SrO3 (#41) was studied in the Bethe-Salpeter equation (on r2SCAN's bands), where its BSE binding energy of the lowest singlet exciton equals 2.073 eV, its ΔEST equals 1015.3 meV, its polarization-maximized oscillator strength of the lowest bright excitonic transition equals 0.5 per nm³, its total oscillator strength per unit volume of the lowest-energy bright exciton equals 0.16 per nm³, its splitting between the lowest singlet and the first non-dark singlet equals 6 meV and its energy of the first bright exciton relative to the lowest singlet exciton equals 1649 meV.
Within G0W0 from HSE06 with spin-orbit coupling, In2GeSe (#122) is found to have an E_inv (G0W0, negative for inverted bands) of 0.49 eV and a class margin from G₀W₀ quasiparticle energies of 0.49 eV.
the (001) Ti5VC3 surface (#12) was studied in DFT-r2SCAN, where its surface energy σ equals 2.01 J m⁻².
MgCd2Se2S (#36) was studied in r2SCAN+rVV10, where its bulk modulus B equals 56 GPa.